DFT results

Cl6GeK2Zn [#146], +3% (10-10) biaxial strain; PET-OMAD-S (machine-learned potential); strain energy: 1.855 meV atom⁻¹; mean biaxial stress (tension positive): 0.305 GPa
Cl4Cs2RbTl [#139], -1% axial strain in the [001] direction; PET-OMAD-S (machine-learned potential); minimum optical phonon frequency ω_min at the Γ point (imaginary modes negative): -57.18 1/cm
CdPb3Se3Te [R3m]; SevenNet-l3i5 (machine-learned potential); minimum optical phonon frequency ω_min at the Γ point (imaginary modes negative): 27.81 1/cm
ordered Hf0.75Zr0.25H2 [#139]; OFR2; electronic density of states near the Fermi level (within about 0.4 eV): 0.195 states/eV per atom; energy of mixing ΔE_mix (reference states: ZrH2 and HfH2, both in space group I4/mmm): -1.315 meV atom⁻¹
CaRhSi [#129]; BLYP; minimum optical phonon frequency ω_min at the Γ point (imaginary modes negative): 140.3 1/cm
Cr3Mo2WB6 [C2]; HISS; volume per atom: 9 Å³ per atom
BSb2Ti6 [#189]; DFT (PBEsol); bulk modulus K: 136 GPa
AsIn3S3 [#8], +4.5% axial strain in the [001] direction; MACE-MPA-0+D3(BJ) (machine-learned potential); minimum optical phonon frequency ω_min at the Γ point (imaginary modes negative): 32.85 1/cm
copper aluminum ditelluride (CuAlTe2) [#6], at 0.5 gigapascals; HSE06+D3 (remark: doubtful); minimum optical phonon frequency ω_min at the Γ point (imaginary modes negative): 30.69 1/cm
Y2AlSi2 [Immm]; PET-OMAD-S (machine-learned potential) (remark: without LO-TO splitting); top zone-centre optical mode: 387 1/cm
Ba2O6TaTi [#225]; DFT (PBEsol); volume per atom: 13 Å³ per atom
Au2Mn [#139], in the TiAu2 lattice; r2SCAN meta-GGA; mean nearest-neighbour distance: 2.784 Å; average Mn-site bond length (10 nearest neighbors): 2.818 Å
Au2Nb [#191], at 12 gigapascals; rSCAN; electronic density of states near the Fermi level (within about 0.2 eV): 0.274 states/eV per atom; Fermi-surface average of v_F: 6.872 10⁵ m/s
K2PbSnCl6 [R3]; DFT (PBEsol); theoretical E_g^dir: 2.370 eV
Ag3NbSeTe3 [R3m]; DFT (PBEsol) (remark: without LO-TO splitting); top zone-centre optical mode: 311 1/cm
NaGaSe2 [I-42d]; SCAN; volume per atom: 26 Å³ per atom
AlFe3Ga2 [#123]; DFT (PBEsol); bulk modulus K: 194 GPa
Ni2YZr2 [#139]; r2SCAN meta-GGA; electronic density of states near the Fermi level (within about 0.2 eV): 0.745 states/eV per atom
HfZrTa2Ge2 [I4mm]; PET-OMAD-S (machine-learned potential); Voigt–Reuss–Hill shear modulus: 44.08 GPa; Hill-averaged Young's modulus: 120.2 GPa; elastic stiffness coefficient c11: 173.0 GPa; elastic stiffness coefficient c12: 163.9 GPa; elastic stiffness coefficient c13: 93.74 GPa; elastic stiffness coefficient c33: 277.1 GPa
ordered Ga0.8Al0.2N [#119]; r2SCAN meta-GGA; mean κ_lat (T = 300 K): 116.9 W/(m·K); lattice thermal conductivity κ_⊥ (normal to c) at 300 K: 135.6 W/(m·K); Tr(κ_L)/3 at 300 K with zero isotopic mass variance: 132.4 W/(m·K)
AuInO4Ra2 [#123]; r2SCAN meta-GGA; volume per atom: 19 Å³ per atom
ordered TaSi0.75Ge0.25 [#12]; HSE06 hybrid DFT; electronic density of states near the Fermi level (within about 0.2 eV): 0.286 states/eV per atom
BCd2ClN2 [#15]; DFT-LDA; CBM effective mass: 0.42 m_e
In2B3As2Sb3 [Imm2]; PET-MAD-S 1.6 (machine-learned potential); ΔH_f: 0.2 eV atom⁻¹
W3Mo5 [C2]; HSE06 hybrid DFT; volume per atom: 16 Å³ per atom
GaMn [#198]; DFT (PBEsol); magnetization M: 1.0 μ_B/atom
Pt2SrZn3 [#191], shear strain of +1.12% between the [11-20] and [1-100] directions; HSE06 hybrid DFT; theoretical electronic band gap: 0.0 eV
AlAsCdO [#29]; HSE06 hybrid DFT; volume per atom: 19 Å³ per atom
germanium diselenide (GeSe2) [#186]; rVV10 (remark: doubtful: it relaxed to a cell whose proportions differ from the given one's by over 8%); volume per atom: 23 Å³ per atom
zinc blende boron phosphide, shear strain of +3% between the [110] and [001] directions; GFN1-xTB (tight binding); minimum optical phonon frequency ω_min at the Γ point (imaginary modes negative): 768.1 1/cm
PN2F5 [P1]; vdW-DF2; Voigt–Reuss–Hill shear modulus: 5.80 GPa; Hill-averaged Young's modulus: 15.53 GPa; Voigt-Reuss-Hill Poisson ratio ν_VRH: 0.338
Ga2O6Pb3 [#139]; evGW0@r²SCAN; theoretical E_g^dir: 2.208 eV